Calculated properties

Compound & Space group & Functional & Remark & Heat of formation [eV/atom] \\
\hline
RhBa2 & P-3m1, trigonal & mBEEF & doubtful: it includes the strain energy of another functional's geometry & -0.21 \\